DFT results

Cr3GdSi2 [P6/mmm, No. 191] / r2SCAN / mean atomic volume 16.7 Å³/atom
MgNiH3 [Pm-3m] / PBEsol / heat of formation -0.25 eV atom⁻¹
La2PtSi3 [P6/mmm, No. 191] / r2SCAN / electrical resistivity due to phonon scattering at 300 K in the direction of highest conductivity, calculated with r²SCAN 74.89 micro-ohm cm / resistivity anisotropy ρ_max/ρ_min (r2SCAN) 1.02 / ρph(77 K) from Ziman's formula with r2SCAN 12.38 micro-ohm cm / temperature coefficient of resistivity (TCR) due to electron-phonon scattering at 300 K, calculated with r2SCAN 0.362 % per K / Drude mean free time of electrons at 300 K from the r2SCAN functional 7.3 fs / r2SCAN plasma frequency 2.99 eV
Ba3C2N4Te [P-3m1, No. 164] / HSE06 / computed Eg (direct) 2.39 eV
AlKTe2 [C2/c, No. 15] / r2SCAN / net spin moment 0.00 Bohr magnetons per atom
Eu2HfO5 [Imm2, No. 44] / r2SCAN / largest atomic magnetic moment 5.95 μ_B / saturation magnetization 1.23 T / energetic preference for ferromagnetism over the lowest-lying alternative ordering 1 meV per magnetic atom
phenakite-type LiO4PZn / GW (G0W0@r2SCAN) / computed Eg 7.75 eV
Ba2F2Fe2OSe2 [I4/mmm, No. 139] / r2SCAN / crystallographic density Dx 5.78 g cm⁻³
CrNiO6V [Cm, No. 8] / r2SCAN+U / net spin moment 0.00 Bohr magnetons per atom
HfLi2S3 [Immm, No. 71] / rev-vdW-DF2 / mean atomic volume 17.3 Å³/atom
alpha-HNaO [Cmcm, No. 63], compare: structure / LDA against the same structure / relative energy ΔE_LDA with respect to the trial's reported lower-energy structure 12 meV/atom
Ge4SnTe5 [R3m, No. 160] / PET-MAD, harmonic (on a structure that the potential relaxed and DFT didn't) / lowest zone-center optical phonon frequency (MLIP, imaginary shown as negative) 33 cm-1 / ω_max(Γ) (MLIP, no LO-TO splitting) 183 cm-1 / lowest cell-doubling zone-boundary phonon frequency (MLIP, imaginary modes shown as negative) 19 cm-1 / most negative phonon frequency (MLIP, 0 if no imaginary modes) 0 cm-1 / highest phonon wavenumber calculated with a machine-learning force field 183 cm-1 / average vibrational frequency calculated with a machine-learned force field 99 cm-1